Within r²SCAN ΔSCF on r²SCAN+rVV10 geometries, a C atom (in C4H4S; bonded to H, C and S, and to Ru of the surface) of reacted thiophene (rearranged) on pristine ruthenium (0001) substrate (adsorbed at an areal density of 0.99/nm²) (remark: not checked against measurements; other products may be lower) is found to have a core-level C 1s binding-energy shift (relative to C bonded to H, C and S in gaseous thiophene, after adding the adsorbate-free surface's work function) of -1.48 eV, an initial-state part of the C 1s shift (relative to C bonded to H, C and S in gaseous thiophene, after adding the adsorbate-free surface's work function) of 1.49 eV and a final-state (screening) part of the C 1s shift (relative to C bonded to H, C and S in gaseous thiophene, after adding the adsorbate-free surface's work function) of -2.97 eV.
An O atom (bonded to 3 In and 1 Zn; 2.83 Å from the defect) at an O vacancy holding one H (charge +1; as H on metal; the missing O was bonded to 4 In; nearest metals In at 2.1 Å, In at 2.2 Å, In at 2.3 Å, In at 2.6 Å and In at 3.5 Å) in amorphous 10:1:1 indium-gallium-zinc oxide was studied in HSE06 on r²SCAN geometries (remark: such values missed their lab check; a learned potential made the glass), where its ¹⁷O quadrupolar coupling constant C_Q equals -2.87 MHz.
Within PBEsol, the band of the N-C stretch of CH3 bonded to N (mixed with the C-C stretch of CH3 bonded to C; the lower in wavenumber of 2 such; 2 modes per cell) at the reacting site before the step O-H* + O-Hf(NEtMe)3* → (O)2Hf(NEtMe)2* + HNEtMe (earlier: Hf(NEtMe)4 binds at O-H and loses NEtMe as HNEtMe) on amorphous SiO2 with 4.1 OH per nm² (1.5 nm² cell) (remark: such values missed their lab check in r2SCAN+rVV10; one small patch, and a learned potential made the glass) is found to have an intensity-weighted centroid of the harmonic frequencies of 998 1/cm.
Within r²SCAN+rVV10, one Li atom on free-standing graphene with a divacancy (remark: not checked against measurements) is found to have an activation energy for penetration of the sheet from the site where it lands of 1.38 eV.
Within r²SCAN+rVV10, a 5-layer stack of GaSe in AbbA BccB AbbA BccB AbbA stacking (atomic planes listed from the bottom, A/B/C for anions and a/b/c for cations) (remark: not checked against measurements) is found to have an E_b per interface of 15.05 meV/Å^2, a Δφ (electrostatic potential in vacuum, above minus below) of 0.0 mV and an out-of-plane 2D polarisation (positive upwards) of 0.000 pC/m.
The reaction Mo(CO)6 → Mo(CO)5* + CO at a full inhibitor layer of pivalic acid (bound by tBuCOOH + NH2* → C5H9O2* + NH3; 3.4 per nm²), less one molecule per cell, on amorphous Si3N4 with surface densities of 4.3 NH2 and 4.3 NH per nm² (1.16 nm² surface unit cell, gas-phase pressure of 10 Pa) was studied in transition-state theory on ωB97M-V//r²SCAN+rVV10 (remark: not checked against measurements; its edge-sharing tetrahedra may be unusually reactive; one patch of a glass that a learned potential made; the slab has a lower form; with estimated vibrations), where its log10 of the forward rate constant from the adsorbed state (s⁻¹) at 250 °C equals -2.6.
5-atom molybdenum cluster on an unsupported MoS2 monolayer with one out of 16 upper-layer S atoms missing (most stable cluster geometry obtained, surface reaction not included) was studied in rev-vdW-DF2 (remark: the same calculation in r2SCAN+rVV10 missed its lab check), where its energy per atom relative to the bulk metal equals 2.07 eV and its mean adsorption energy per atom relative to free atoms (positive = exothermic) equals 4.69 eV.
substitutional Cl at the O site in a-InGaZnO with In:Ga:Zn = 3:1:1 was studied in r²SCAN (remark: a learned potential made the glass; not checked against measurements), where its site-to-site spread (1σ) in the reaction energy of filling V_O from ½Cl2 (empty q = 0, filled q = +1, E_F at the CBM) equals 0.60 eV and its site-to-site spread (1σ) in the reaction energy of filling V_O from ½Cl2 (empty q = +2, filled q = +1, E_F at the CBM) equals 0.53 eV.
Within HSE06, a defect pair of a vacant zinc site and substitutional copper on the zinc site (Va_Zn–Cu_Zn) in zincite (zinc oxide) (charge 0, spin 3/2, about C1 symmetry, nucleus: Zn with 4 O at 1.94 to 2.01 Å, 4.57 Å from the atom with the most spin) (remark: sensitive to the k-mesh; the isotropic part lacks core polarization) is found to have a principal component of A(⁶⁷Zn) with the smallest absolute value of -5.60 MHz, a ⁶⁷Zn HFC tensor eigenvalue of intermediate magnitude of -5.94 MHz and a ⁶⁷Zn HFC tensor eigenvalue of greatest magnitude of -7.50 MHz.
Cu at the coincidence interface of Ru(0001) with β-Si3N4(0001) (interfacial solute density of one atom per 1.58 nm², 25:3 surface cells in coincidence at 30°, Si3N4 side strained by 2.6% and 2.6%) was studied in r²SCAN (remark: this method missed its lab check; an idealized interface, with no sites tried inside the Si3N4; may not be fully relaxed), where its effect of solute on work of separation, per solute atom, Rice-Wang (positive = cohesion-enhancing, negative = embrittling), Ru-side fracture surface carrying the solute equals 0.01 eV and its solute-induced change in work of separation, with the solute on the Ru side after fracture equals 0.00 J/m2.
a near-interface Si dangling bond with three Si back-bonds at HfO2/Si(001) (0.6 Å into the Si from interface 1, the upper (001) face of Si against HfO2, total charge +1, reaction: among the atoms of Si-H + H on an anion, a step that breaks Si-H and O-H and forms Si-H and O-H) was studied in HSE06 + transition-state theory with a kT/h prefactor (remark: one path at one site in one model; a more direct path may be much lower; the reactants have a lower arrangement; this method missed its lab check), where its log₁₀ of the forward reaction rate (s⁻¹) including zero-point energy at 125 °C equals -3.5 and its log₁₀ of the forward reaction rate (s⁻¹) including zero-point energy at 400 °C equals 3.4.
Within HSE06, substitutional aluminum on the lanthanum site (Al_La) in A-type lanthanum oxide (charge-state-specific ground-state geometry) (remark: not checked against measurements) is found to have a defect relaxation volume in charge state -1 at E_F = E_VBM of -0.6 Å^3 and a defect relaxation volume in charge state -1 at E_F = E_CBM of -1.5 Å^3.
Within HSE06 at r²SCAN's lattice, a defect pair of a vacant hafnium site and substitutional silicon on the hafnium site (Va_Hf–Si_Hf) in m-hafnium oxide (charge -4, C1 symmetry, local vibrational mode: the 2nd highest of 3, mainly a stretch of O-Si) (remark: its lab check passed, but had no case like this) is found to have a harmonic vibrational frequency of 1041 1/cm.
Within ωB97M-V//ωB97X-D3(BJ), the loss of F⁻ from SF2Cl on gas-phase electron attachment to leave neutral SFCl (remark: not checked against measurements) is found to have a thermochemical threshold at 0 K of -1.24 eV.
Within r²SCAN on r²SCAN+rVV10 geometries, a C atom (bonded to H, O and 2 C) of intact adsorbed iPrOH on pristine tungsten (110) substrate (adsorbed at an areal density of 0.88/nm²) is found to have an atoms-in-molecules (AIM) charge on C in the ground state of 0.43 e, a Bader charge on C in the core-hole state, including the charge of the hole of -0.64 e and an adsorbate's uptake of Bader electrons in response to core ionisation (overstates the charge transfer) of 0.43.
A Cl atom (in Cl3Ge; bonded to Ge; one of 3 alike) of reacted GeCl4 (split into Cl3Ge (on Si) and Cl (on Si)) on H-terminated Si(100)-(2×1) (one H per dimer atom) (adsorbed at an areal density of 0.85/nm²) was studied in r²SCAN+rVV10 (remark: other products may be lower), where its Cl-Ge bond distance equals 2.15 Å and its perpendicular height above the outermost heavy atom of the adsorbate-free substrate equals 3.2 Å.